{"formula": "gas-phase ion-pair formation e⁻ + SiH3(OiPr) → SiH3⁻ + OiPr⁺ (rearranged) + e⁻", "xc": "B2GP-PLYP-D3(BJ)//ωB97X-D3(BJ)", "remark": "not checked against measurements", "Eth (thermochemical, 0 K) [eV]": 9.11}
{"formula": "loss of one H atom from adsorbed Si2H6 to the Mo(110) surface, leaving SiH3SiH2* and H*, at a silicon precoverage of 10.7 atoms per nm²", "case": "1.12 nm² surface supercell", "xc": "harmonic transition-state theory on RPBE//rev-vdW-DF2", "log10 of the reverse rate constant in s⁻¹ at 300 °C, per site at unit coverages": 2.3, "log10 γ at 300 °C, γ = reaction probability per gas-surface collision": -7.4}
{"formula": "gas-phase ion-pair formation e⁻ + Hf(NH2)2(NMe2)2 → Hf(NH2)2(NMe2)⁺ + NMe2⁻ + e⁻", "xc": "PBE0-D3(BJ)//ωB97X-D3(BJ)", "remark": "not checked against measurements", "Eth (thermochemical, 0 K) [eV]": 9.07}
{"formula": "(111)-stacked superlattice of perovskite-structured SrTiO3 and CaHfO3", "case": "1 and 1 cation planes in turn, stress-free, space group Pc, pseudocubic axes a ≤ b ≤ c", "xc": "PBEsol on r2SCAN+rVV10 geometries", "remark": "not checked against measurements", "site-averaged aa component of the Sr Born effective charge tensor [e]": 2.45, "average Sr Born charge Z* parallel to b [e]": 2.51, "average Born effective charge of Sr along the c axis [e]": 2.51, "site-averaged aa component of the Ca Born effective charge tensor [e]": 2.44, "average Ca Born charge Z* parallel to b [e]": 2.48, "average Born effective charge of Ca along the c axis [e]": 2.48}